First-principles data

α-cristobalite SiO2(101) with 4.9 single Si-OH groups per nm², reaction O-Ni(C5H5)* + HCOOH → O-Ni(O2CH)* + CpH (co-reactant's ligand exchange; following O-H* + NiCp2 → O-Ni(C5H5)* + CpH; the grafted Ni is bonded to one O of the surface), lateral cell area of 1.63 nm² / transition-state theory on HSE06-D3(BJ)//r2SCAN+rVV10 (remark: r2SCAN+rVV10 missed its lab check on barriers; a barrierless path may exist; a higher saddle may lie on the way; a spin crossing wasn't calculated; the products lie above the transition state) / log10(k/s⁻¹) from the adsorbed state at 300 °C 1.8 / log10(k/s⁻¹) from the adsorbed state at 400 °C 3.3
F-Si(100) surface (2×1, 1 F on each dimer atom), etch step (*Si)2(*SiF)SiF → the surface without it + SiF2(g) (SiF2 leaving, with its neighbour's F; doped with P; P in place of a subsurface Si, two bonds from the site), 1.18 nm² slab model / transition-state theory on rev-vdW-DF2//r2SCAN+rVV10 (remark: r2SCAN+rVV10 missed its lab check on barriers; a state is metallic, and so sensitive to the k-mesh; for the first to leave a perfect terrace; for very heavy doping, and the dopant's effect is uncertain by about 0.1 eV; the products lie above the transition state; the saddle may be that of another motion) / log10(k/s⁻¹) for barrier crossing at 25 °C -38.7 / log10(k/s⁻¹) for barrier crossing at 250 °C -15.2 / log10(k/s⁻¹) for barrier crossing at 600 °C -2.6
Re(0001) clean surface, reaction H2O → OH* + H* (dissociative adsorption), lateral cell area of 1.05 nm² / transition-state theory on r2SCAN+rVV10 (remark: this method missed its lab check on barriers) / log10(k/s⁻¹) from the adsorbed state at 300 °C 7.1 / log10(k/s⁻¹) from the adsorbed state at 400 °C 7.8
otherwise Cl-passivated Ge(001)-2×1 surface, reaction C2H2(g) → C2H2* (addition to dangling bonds; one C atom bonds to each site) at the two atoms of one dimer (bare Ge and bare Ge), lateral cell area of 2.56 nm² / transition-state theory on rev-vdW-DF2//r2SCAN+rVV10 (remark: r2SCAN+rVV10 missed its lab check on barriers) / log10(k/s⁻¹) from the adsorbed state at 300 °C 9.8 / log10(k/s⁻¹) from the adsorbed state at 400 °C 10.1 / log10(k/s⁻¹) from the adsorbed state at 500 °C 10.4
otherwise hydrogen-terminated Si(110) surface, reaction SnH3* + H* → SnH2* + H2(g) (elimination from an adsorbed fragment; the group's H leaves with the other site's H) at two bonded surface atoms (Ge-SnH3 and Ge-H), lateral cell size 1.25 nm² / transition-state theory on r2SCAN+rVV10 (remark: not checked against measurements) / log₁₀(k/s⁻¹) for barrier crossing at 400 °C 1.7 / log₁₀(k/s⁻¹) for barrier crossing at 600 °C 4.3 / log₁₀(k/s⁻¹) for barrier crossing at 800 °C 6.0 / log₁₀(k/s⁻¹) for barrier crossing at 1000 °C 7.1
hydroxylated monoclinic HfO2(-111) with 2.3 terminal and 2.3 bridging OH/nm², reaction CoCp(CO)2 → Co(C5H5)(CO)* + CO (neutral ligand's displacement), lateral cell area of 1.31 nm² / transition-state theory on r2SCAN+rVV10 (remark: not checked against measurements; a spin crossing wasn't calculated; its electronic state is in doubt; the barrier may be largely the molecule's release from another site; the products lie above the transition state) / log10(k/s⁻¹) from the adsorbed state at 300 °C 2.3 / log10(k/s⁻¹) from the adsorbed state at 400 °C 4.1
fluorinated anatase TiO2(101), with 10.3 F per nm², ligand transfer F* + AlCl(CH3)2 → CH3* + AlFCl(CH3), which hands CH3 to a top Ti atom (originally bonded to 4 O and 2 F), 1.16 nm² cell / transition-state theory on rev-vdW-DF2//r2SCAN+rVV10 (remark: r2SCAN+rVV10 missed its lab check on barriers; a higher saddle may lie on the way; its electronic state is in doubt; the path was followed in a higher electronic state; the products lie above the transition state) / log10(k/s⁻¹) from the adsorbed state at 150 °C 2.0 / log10(k/s⁻¹) from the adsorbed state at 250 °C 3.6 / log10(k/s⁻¹) from the adsorbed state at 350 °C 4.8
β-Ga2O3(010), hydroxylated, terminal OH 5.8 nm⁻², bridging OH 5.8 nm⁻², reaction O-GaMe2* + O → O-GaOMe* + Me (ligand's substitution by a radical; following O-H* + GaMe3 → O-GaMe2* + CH4; the grafted Ga is bonded to one O and one OH of the surface), lateral cell area of 1.37 nm² / transition-state theory on rev-vdW-DF2//r2SCAN+rVV10 (remark: not checked against measurements; a lower path may exist) / log10(k/s⁻¹) from the adsorbed state at 100 °C 8.3 / log10(k/s⁻¹) from the adsorbed state at 200 °C 9.3 / log10(k/s⁻¹) from the adsorbed state at 300 °C 9.9 / log10(k/s⁻¹) from the adsorbed state at 400 °C 10.4
(0001) face of β-Si3N4 bearing 6.0 NH2 and 6.0 NH per 100 Å², reaction Si-N-H* + BCl3 → Si-N-BCl2* + HCl (next cycle's ligand exchange; following N-H* + SiCl4 → N-SiCl3* + HCl and then N-SiCl3* + NH3 → N-SiCl2(NH2)* + HCl and then N-SiCl2(NH2)* + NH3 → N-SiCl(NH2)2* + HCl and then N-SiCl(NH2)2* + NH3 → N-Si(NH2)3* + HCl; the grafted Si is bonded to one NH of the surface), lateral cell size 1.50 nm² / transition-state theory on HSE06-D3(BJ)//r2SCAN+rVV10 with a ωB97M-V cluster correction (remark: r2SCAN+rVV10 missed its lab check on barriers; the products lie above the transition state; this method's largest rise lies between other states) / log10(k/s⁻¹) from the adsorbed state at 100 °C -0.8 / log10(k/s⁻¹) from the adsorbed state at 200 °C 2.2 / log10(k/s⁻¹) from the adsorbed state at 300 °C 4.1 / log10(k/s⁻¹) from the adsorbed state at 400 °C 5.5
non-crystalline Ta2O5 with 4.7 surface OH per nm², reaction O-Ti(OiPr)3* + H2O → O-Ti(OH)(OiPr)2* + iPrOH (co-reactant's ligand exchange; following O-H* + Ti(OiPr)4 → O-Ti(OiPr)3* + iPrOH; the grafted Ti is bonded to two O and one OH of the surface), lateral cell area of 1.27 nm² / transition-state theory on rev-vdW-DF2//r2SCAN+rVV10 (remark: r2SCAN+rVV10 missed its lab check on barriers; one patch of a glass that a learned potential made; the barrier may be largely the molecule's release from another site; the products lie above the transition state) / log10(k/s⁻¹) from the adsorbed state at 300 °C 6.6 / log10(k/s⁻¹) from the adsorbed state at 400 °C 7.4
otherwise H-covered diamond(111), reaction BH2* → BH* + H* (decomposition of an adsorbed fragment; the group's H moves to a surface C atom that is two bonds from its site) at two neighbouring top atoms (C-BH2 and bare C), 0.88 nm² cell / transition-state theory on HSE06-D3(BJ)//r2SCAN+rVV10 (remark: r2SCAN+rVV10 missed its lab check on barriers) / log₁₀(k/s⁻¹) for barrier crossing at 700 °C 7.8 / log₁₀(k/s⁻¹) for barrier crossing at 900 °C 8.6 / log₁₀(k/s⁻¹) for barrier crossing at 1100 °C 9.2
fluorinated bixbyite-phase Y2O3(111), surface F density 9.3 nm⁻², etch step *YF3 + *O + HF(g) + H2O(g) → *YF3-F + *O-H + H2O(g) (HF splitting its H-F bond over YF3 and O, with H2O as the proton's relay), 1.94 nm² slab model / transition-state theory on r2SCAN+rVV10 (remark: not checked against measurements; the products lie above the transition state; the surface has many forms, and lower ones may exist) / log10(k/s⁻¹) for barrier crossing from the adsorbed state at 25 °C -1.3 / log10(k/s⁻¹) for barrier crossing from the adsorbed state at 250 °C 4.5 / log10(k/s⁻¹) for barrier crossing from the adsorbed state at 600 °C 7.7
amorphous HfF4, ligand transfer F* + TiCl4 → Cl* + TiFCl3, which hands Cl to a top Hf atom (originally bonded to 6 F), 1.39 nm² cell / transition-state theory on ωB97M-V//r2SCAN+rVV10 (remark: r2SCAN+rVV10 missed its lab check on barriers; a higher saddle may lie on the way; a lower path may exist; one site of one small amorphous model; the products lie above the transition state) / log10(k/s⁻¹) from the adsorbed state at 150 °C 10.9 / log10(k/s⁻¹) from the adsorbed state at 250 °C 11.2 / log10(k/s⁻¹) from the adsorbed state at 350 °C 11.3
otherwise H-passivated Ge(001)-2×1 surface, reaction F* + H* → HF(g) (recombinative desorption) at facing atoms of two dimer rows (Ge-F and Sn-H), lateral cell area of 2.56 nm² / transition-state theory on RPBE//r2SCAN+rVV10 (remark: r2SCAN+rVV10 missed its lab check on barriers; a state with two lone dangling bonds may have a lower, spin-polarized form) / log10 of the rate constant in s⁻¹ at 300 °C -0.1 / log10 of the rate constant in s⁻¹ at 400 °C 1.8 / log10 of the rate constant in s⁻¹ at 500 °C 3.3
H-precovered AlN(0001), reaction site excepted, reaction Ga(C2H5)3(g) + NH2* → NH(Ga(C2H5)2)* + C2H6(g) (exchange with a surface group; the two bonds swap partners) at a surface Al atom, 0.75 ML H coverage, H on an adjacent Al, 1.00 nm² surface cell / transition-state theory on RPBE//r2SCAN+rVV10 (remark: not checked against measurements; a higher saddle may lie on the way; a lower path may exist; the saddle covers only a later part of the step; the saddle may be that of another motion; the surface rearranged as it relaxed) / log10 k (s⁻¹) for barrier crossing starting from an intermediate, 1100 °C 9.2 / log10 k (s⁻¹) for barrier crossing starting from an intermediate, 1350 °C 9.9 / log10 k (s⁻¹) for barrier crossing starting from an intermediate, 1600 °C 10.3
otherwise clean GaAs(001) with the β2(2×4) reconstruction, reaction AsH2C(CH3)3(g) + Cl* → AsHC(CH3)3* + HCl(g) (exchange with a surface group; the molecule's H atom bonds to the surface group's Cl atom, and the rest of the molecule stays on the surface) at a surface Ga atom at the trench's edge, H adsorbed on a neighbouring As atom, 2.55 nm² slab cell / transition-state theory on HSE06-D3(BJ)//r2SCAN+rVV10 (remark: not checked against measurements; a higher saddle may lie on the way; a lower path may exist; the barrier may be largely the molecule's release from another site) / log10(k/s⁻¹) from the adsorbed state at 400 °C -4.3 / log10(k/s⁻¹) from the adsorbed state at 550 °C -1.1 / log10(k/s⁻¹) from the adsorbed state at 700 °C 1.1
bare monoclinic ZrO2(001), etch step *ZrBr + HBr(g) → *ZrBr-Br + H (on 1 O), where Br is shared with Zr (HBr splitting its H-Br bond; once the site has reacted with 1 HBr), 1.07 nm² cell / transition-state theory on HSE06-D3(BJ)//r2SCAN+rVV10 (remark: not checked against measurements; a lower path may exist; the saddle may be that of another motion; the surface is metastable, as it has a lower form) / log10(k/s⁻¹) for barrier crossing from the adsorbed state at 25 °C 9.4 / log10(k/s⁻¹) for barrier crossing from the adsorbed state at 250 °C 10.9 / log10(k/s⁻¹) for barrier crossing from the adsorbed state at 600 °C 11.7